Density: calculated and measured

K2ZnO2 (Ibam). Calculations give 3.49 g/cm³ with DFT (r2SCAN), 3.56 g/cm³ with r2SCAN+rVV10, 3.44 g/cm³ with hybrid DFT (HSE06) and 3.32 g/cm³ with DFT (PBE). Experiment gives 3.36 g/cm³ (orthorhombic) and 3.45 g/cm³ (single crystal, X-ray density).

Heusler Co2ZrSn (Fm-3m). Calculations give 8.87 g/cm³ with DFT (r2SCAN), 9.126 g/cm³ with DFT (PBEsol) and 8.75 g/cm³ with DFT (PBE). In the lab it is 8.99 g/cm³ (AlCu2Mn type, X-ray density).

Nd2Si2O7 (P21/c). Calculations give 5.55 g/cm³ with DFT (r2SCAN). Measurements give 5.01 g/cm³ (type G (pseudo-orthorhombic, P21/n), powder, 293 K, pycnometer) and 5.04 g/cm³ (type G (pseudo-orthorhombic, P21/n), powder, X-ray density).

rhombohedral BiI3. Calculations give 5.27 g/cm³ with DFT (r2SCAN), 5.54 g/cm³ with r2SCAN+D4, 5.74 g/cm³ with optB86b-vdW, 6.08 g/cm³ with HSE06+D3, 5.7 g/cm³ with r2SCAN+rVV10, 5.806 g/cm³ with PBE+D3(BJ) and 5.618 g/cm³ with r2SCAN+D3(BJ). Experiment gives 5.778 g/cm³ (trigonal, D0_5 type), 5.8 g/cm³ (hexagonal, 298 K), 5.64 g/cm³ (printed as specific gravity) and 5.78 g/cm³ (hexagonal, 298 K).

orthorhombic SiSe2 (Ibam). Calculations give 3.62 g/cm³ with r2SCAN+D4, 3.681 g/cm³ with r2SCAN+D3(BJ), 3.806 g/cm³ with PBE+D3(BJ), 3.68 g/cm³ with r2SCAN+rVV10 and 3.71 g/cm³ with rev-vdW-DF2. Measurements give 3.65 g/cm³.

CaMgSiO4 (Pnma). Calculations give 3.28 g/cm³ with DFT (r2SCAN). Measurements give 3.2 g/cm³ (monticellite, natural mineral, specific gravity), 3.03 g/cm³ (olivine) and 3.016 g/cm³ (monticellite).

HfGeS (P4/nmm). Calculations give 8.9 g/cm³ with DFT (PBE), 9.27 g/cm³ with DFT (PBEsol), 9.11 g/cm³ with r2SCAN+rVV10, 9.17 g/cm³ with revTPSS and 9.02 g/cm³ with DFT (r2SCAN). Experiment gives 9.09 g/cm³ (tetragonal, X-ray density).

Pu2C3-type Yb2C3. Calculations give 9.36 g/cm³ with DFT (r2SCAN). Measurements give 9.65 g/cm³ (Pu2C3 type, X-ray density; prepared at 70 kbar, 1300 C, X-ray diffraction).

Hg3OCl (C2/c). Calculations give 9.3 g/cm³ with DFT (r2SCAN). In the lab it is 9.5 g/cm³ (poyarkovite, natural mineral specimen, specific gravity) and 9.88 g/cm³ (poyarkovite, X-ray density).

Li2HgGeSe4 (Pmn21). Calculations give 5.14 g/cm³ with r2SCAN+rVV10 and 5.04 g/cm³ with DFT (r2SCAN). In the lab it is 5.119 g/cm³ (orthorhombic, calculated from X-ray cell).

Li2PbGeS4 (I-42m). Calculations give 4.22 g/cm³ with optB86b-vdW, 4.1 g/cm³ with DFT (PBE), 4.207 g/cm³ with hybrid DFT (HSE06), 4.25 g/cm³ with r2SCAN+rVV10, 4.323 g/cm³ with DFT (PBEsol), 4.46 g/cm³ with HSE06+D3, 4.18 g/cm³ with DFT (r2SCAN) and 4.21 g/cm³ with r2SCANh. In the lab it is 4.244 g/cm³ (tetragonal, 173 K, calculated from X-ray cell).

Dy3GaS6 (Cmc21). Calculations give 5.73 g/cm³ with HSE06+D3, 5.47 g/cm³ with DFT (r2SCAN) and 5.54 g/cm³ with r2SCAN+rVV10. In the lab it is 5.58 g/cm³ (orthorhombic, X-ray density).